Computed values

When tetragonal SrHfPd2Al (space group No. 119) is calculated with MACE-MPA-0 (machine-learned potential), the bulk elastic modulus is 68 GPa.
When tetragonal GdAg2Si2 (space group No. 139) is calculated with mBEEF, the net magnetic moment μ is 0.00 μB/atom.
We ran DFT-r2SCAN on In4Al2NAs5 (space group Pm) (on the lattice of In4Al2NP5) (remark: without LO-TO splitting) and found that its top zone-centre optical mode is 540 1/cm.
We ran DD-r2SCANH on tetragonal Mg2CuAlSe4 (space group No. 121) (+3% biaxial strain in the (100) plane, other dimensions held) and found that its calculated minimum vertical band gap is 3.017 eV.